Formula, Case, Functional, Remark, F 1s core-level shift with respect to F_O in the +1 charge state [eV]
low quartz (SiO2), "F(i)-F(O) complex, charge 0, atom: F with 1 Si at 1.59 Å, part of the defect, the higher in binding energy of 2 such", PBEsol ΔSCF on r2SCAN geometries, "such values missed their lab check, which had only other elements", -3.63